Calculated properties

Formula  Space group  System  Functional  Atomic volume [Å3/atom]
N₃Y₂Zr  I4/mmm  -  PBEsol  13
Heusler Co2MnSb  Fm-3m  at 1.5 GPa  r2SCAN  13